DFT results

PBEsol+DMFT gives Mg2CrMoN4 (P-3m1) (2 + 2 superlattice) a largest persistent d-electron local moment in the paramagnet of 0.168 Bohr magnetons, a maximum instantaneous local moment of a d shell of 1.872 Bohr magnetons and a quasiparticle mass enhancement 1/Z of 1.361.
MACE-MPA-0 (machine-learned potential) gives HfZrB (P2/c, no. 13) (2 + 2 superlattice) a volume per atom of 16.6 Å^3/atom.
rVV10 predicts that HfVS4 (P-3m1, no. 164) has a mean density of states in a window of roughly ±0.4 eV centred on EF of 0.428 states/eV per atom, a spin polarization around the Fermi energy of 79.38 % and a maximum spin magnetic moment on a single atom of 1.044 Bohr magnetons.
DFT (r2SCAN) predicts that 2H delafossite AuAlO2 has a volume per atom of 10.8 Å^3/atom.